| formula | case | theory | remark | result |
|---|---|---|---|---|
| amorphous phase of In-Ga-Zn-O with 1:3:6 cation stoichiometry | O atom (bonded to 3 Zn at 1.89 to 1.92 Å), defect-free, melt-quenched sample 3 | r²SCAN | such values missed their lab check; a learned potential made the glass | ¹⁷O quadrupole coupling constant (C_Q) 2.93 MHz; asymmetry parameter η of the electric field gradient tensor 0.61 |
| amorphous phase of In-Ga-Zn-O with 4:1:1 cation stoichiometry | O atom (bonded to 1 In and 2 Ga at 1.87 to 2.05 Å), defect-free, melt-quenched sample 3 | r²SCAN | such values missed their lab check; a learned potential made the glass | ¹⁷O quadrupole coupling constant (C_Q) 4.68 MHz; asymmetry parameter η of the electric field gradient tensor 0.41 |
| amorphous In-Ga-Zn oxide (In:Ga:Zn = 1:1:2) | O atom (bonded to 2 In and 2 Zn; 2.59 Å from the defect) at an O vacancy holding two H (charge 0; as two H on metals; the missing O was bonded to 3 In and 1 Zn; nearest metals In at 2.1 Å, Zn at 2.3 Å, In at 2.5 Å, In at 2.6 Å and Zn at 3.4 Å) | HSE06 on r²SCAN geometries | such values missed their lab check; a learned potential made the glass; includes a lasting rearrangement of the glass | ¹⁷O quadrupole coupling constant (C_Q) 1.56 MHz |
| amorphous InGaZnO4 of low density (4.75 g/cm³) | O atom (bonded to 1 In and 2 Ga; 3.66 Å from the defect) at interstitial H (charge -1; as a hydroxyl; nearest metals Ga at 2.4 Å, In at 2.5 Å, In at 2.6 Å, In at 2.8 Å and Ga at 3.0 Å) | LAK on r²SCAN geometries | such values missed their lab check; a learned potential made the glass; it may ionize in a larger cell; metals trap two of the electrons, and in HSE06 such forms are almost never as stable as charge +1 | ¹⁷O quadrupole coupling constant (C_Q) 4.89 MHz |
| amorphous phase of In-Ga-Zn-O with 4:2:3 cation stoichiometry | O atom (bonded to 2 In and 2 Zn at 1.92 to 2.27 Å), defect-free, melt-quenched sample 5 | HSE06 on r²SCAN geometries | such values missed their lab check; a learned potential made the glass | ¹⁷O quadrupole coupling constant (C_Q) 3.68 MHz |
| amorphous phase of In-Ga-Zn-O with 2:1:2 cation stoichiometry | O atom (bonded to 1 In and 2 Ga; 2.96 Å from the defect) at an O vacancy (charge 0; the missing O was bonded to 1 In and 2 Ga; nearest metals Ga at 1.6 Å, Ga at 1.6 Å, In at 2.7 Å, Ga at 3.2 Å and Zn at 3.3 Å) | r²SCAN | such values missed their lab check; a learned potential made the glass; the sign means little, as η is near 1 | ¹⁷O quadrupole coupling constant (C_Q) 4.67 MHz; asymmetry parameter η of the electric field gradient tensor 0.90 |
| amorphous phase of In-Ga-Zn-O with 3:1:2 cation stoichiometry | O atom (bonded to 1 In, 1 Ga and 2 Zn; 2.48 Å from the defect) at interstitial H (charge +1; as a hydroxyl; nearest metals Zn at 2.4 Å, In at 2.5 Å, Ga at 2.6 Å, Ga at 2.9 Å and In at 2.9 Å) | HSE06 on r²SCAN geometries | such values missed their lab check; a learned potential made the glass; includes a lasting rearrangement of the glass | ¹⁷O quadrupole coupling constant (C_Q) 1.76 MHz |
| a-In-Ga-O (cation ratio In:Ga = 1:1) | O atom (bonded to 2 In and 1 Ga; 3.33 Å from the defect) at an O vacancy (charge 0; the missing O was bonded to 2 In and 1 Ga; nearest metals Ga at 1.5 Å, In at 1.7 Å, In at 2.7 Å, Ga at 3.1 Å and Ga at 3.2 Å) | LAK on r²SCAN geometries | such values missed their lab check; a learned potential made the glass | ¹⁷O quadrupole coupling constant (C_Q) -2.72 MHz |
| amorphous In-Ga-Zn oxide (In:Ga:Zn = 5:1:3) | O atom (bonded to 2 In and 2 Zn; 3.21 Å from the defect) at an O vacancy (charge +2; the missing O was bonded to 3 In; nearest metals In at 2.1 Å, In at 2.4 Å, In at 2.5 Å, Ga at 3.1 Å and Zn at 3.5 Å) | HSE06 on r²SCAN geometries | such values missed their lab check; a learned potential made the glass | ¹⁷O quadrupole coupling constant (C_Q) -2.76 MHz |
| amorphous phase of In-Ga-Zn-O with 2:3:1 cation stoichiometry | O atom (bonded to 1 In, 2 Ga and 1 Zn at 1.85 to 2.15 Å), defect-free, melt-quenched sample 1 | r²SCAN with semicore states | such values missed their lab check; a learned potential made the glass | ¹⁷O quadrupole coupling constant (C_Q) 2.75 MHz |
| amorphous phase of In-Ga-Zn-O with 1:4:1 cation stoichiometry | O atom (bonded to 1 In and 2 Ga; 3.18 Å from the defect) at an O vacancy (charge 0; the missing O was bonded to 3 Ga; nearest metals Ga at 1.6 Å, Ga at 1.7 Å, Ga at 2.4 Å, Ga at 2.8 Å and Ga at 3.2 Å) | LAK on r²SCAN geometries | such values missed their lab check; a learned potential made the glass | ¹⁷O quadrupole coupling constant (C_Q) 5.20 MHz |
| amorphous phase of In-Ga-Zn-O with 3:1:1 cation stoichiometry | O atom (bonded to 3 In; 2.51 Å from the defect) at interstitial H (charge +1; as a hydroxyl; nearest metals In at 2.6 Å, In at 2.7 Å, Zn at 2.9 Å, In at 2.9 Å and In at 3.1 Å) | LAK on r²SCAN geometries | such values missed their lab check; a learned potential made the glass | ¹⁷O quadrupole coupling constant (C_Q) 4.30 MHz |
| a-In-Ga-O (cation ratio In:Ga = 3:1) | O atom (bonded to 2 In and 1 Ga at 1.82 to 2.34 Å), defect-free, melt-quenched sample 4 | r²SCAN | such values missed their lab check; a learned potential made the glass | ¹⁷O quadrupole coupling constant (C_Q) 4.71 MHz; asymmetry parameter η of the electric field gradient tensor 0.54 |
| a-In-Ga-O (cation ratio In:Ga = 1:5) | O atom (bonded to 1 In and 2 Ga; 3.23 Å from the defect) at an O vacancy holding one H (charge -1; as H on metal; the missing O was bonded to 1 In and 2 Ga; nearest metals Ga at 1.9 Å, In at 2.0 Å, Ga at 2.4 Å, Ga at 3.4 Å and Ga at 3.6 Å) | LAK on r²SCAN geometries | such values missed their lab check; a learned potential made the glass; metals trap two of the electrons, and in HSE06 such forms are almost never as stable as charge +1 | ¹⁷O quadrupole coupling constant (C_Q) 4.39 MHz |
| amorphous In-Ga-Zn oxide (In:Ga:Zn = 5:1:6) | O atom (bonded to 2 In and 1 Ga; to 3 In and 1 Ga without the defect; 3.43 Å from the defect) at interstitial H (charge -1; as H on metal; nearest metals In at 1.9 Å, Zn at 1.9 Å, Zn at 2.4 Å, In at 2.5 Å and Ga at 3.2 Å) | r²SCAN | such values missed their lab check; a learned potential made the glass; usually not the lowest form at this charge | ¹⁷O quadrupole coupling constant (C_Q) -3.62 MHz; asymmetry parameter η of the electric field gradient tensor 0.57 |
| amorphous phase of In-Ga-Zn-O with 1:3:2 cation stoichiometry | O atom (bonded to 1 In, 2 Ga and 1 Zn; 2.45 Å from the defect) at interstitial H (charge +1; as a hydroxyl; nearest metals Zn at 2.4 Å, Zn at 2.5 Å, In at 2.6 Å, Ga at 2.6 Å and In at 2.7 Å) | HSE06 on r²SCAN geometries | such values missed their lab check; a learned potential made the glass | ¹⁷O quadrupole coupling constant (C_Q) -1.29 MHz |